When the $\mathrm{Fe_{Ga}}$–$\mathrm{Ge_{Ga}}$ pair in wurtzite GaN (P6$_3$mc) (charge 0, spin 2, about C1 symmetry, nucleus: Ga with 4 N at 1.91 to 1.96 Å, 3.19 Å from the atom with the most spin) is calculated with PBEsol on HSE06 geometries, the ⁶⁹Ga quadrupole coupling constant is -9.06 MHz and the spin density integrated over the atom's Voronoi cell is 0.009 electrons.